DFT results

formula; symmetry; system; method; remark; result
Cs4Pb4I9Br3; Pm, no. 6; -; PBEsol; -; electron effective mass 0.67 mₑ
Ta2Mo; I4/mmm, no. 139; (1 1 0) slab, 9.1 Å thin film; EAM (force field); -; surface energy 2.07 J m⁻²
MnV2Co4Ga; I4mm, no. 107; -; GAM; doubtful: it includes the strain energy of another functional's geometry; energy relative to the composition-weighted average of Mn3Co4Ga and V3Co4Ga in their I4/mmm forms -36.49 meV atom⁻¹
BiAlO3; -; (001) film, about 10 Å thick (on the ordered crystal's own axes), with La for the outermost Bi; HSE06; -; E_vac − E_CBM 2.00 eV
Ga5N4As; R3m; neutral O interstitial, 30-atom cell; r²SCAN; -; greatest distance moved by any host atom 1.217 angstrom
Co2PtNiAl2; P4mm, no. 99; (1 1 0) slab, 5.9 Å thin film; vdW-DF2; -; net magnetization 0.31 μB/atom
YAuO; P4/nmm, no. 129; tantalum at the yttrium position (Ta_Y), site fraction 1/8; r²SCAN; -; "unit-cell parameter a 3.803 angstrom; unit cell dimension c 7.158 angstrom; mean distance between the dopant and its 4 nearest neighbours 1.955 angstrom; relative change in mean atomic volume -2.893 %"
ScGeTaO6; P4_2nm, no. 102; -; PBEsol; -; θ_D from elastic constants 600.2 K
Sr2IrZn; R3m, no. 160; neutral iridium vacancy (V_Ir), 28-atom host supercell, chemical potentials taken from the elemental phases; SG4; doubtful: it includes the strain energy of another functional's geometry; defect formation energy 0.51 eV
w-indium nitride; -; manganese at the indium position (Mn_In), x_Mn = 6.25%; HSEsol; -; "calculated highest occupied to lowest unoccupied eigenvalue gap 0.485 eV; total spin moment m_s of the cell 4 Bohr magnetons; maximum local spin moment 3.544 Bohr magnetons"
MnFeCoPd8; Cm; -; MACE-MPA-0 (machine-learned potential); -; bulk modulus K 157 GPa
Sr3InAlSi2; Imm2, no. 44; (0 1 0) slab, 4.8 Å thin film; r2SCAN+SOC; -; calculated energy band gap 0.00 eV